DFT results

## clean Si(001)-(2×1), reaction BCl3(g) → BCl2* + Cl* (dissociative adsorption; the two halves go to neighbouring atoms of two dimers in one row) at whichever two nearby dimer atoms give the lowest path (bare Si and bare Si), surface cell area 2.36 nm²
r²SCAN+rVV10 results
remark: a state with two lone dangling bonds may have a lower, spin-polarized form
zero-point vibrational contribution to the energy of reaction, with the separated reactants as the zero of energy and the product as the final state: 0.04 eV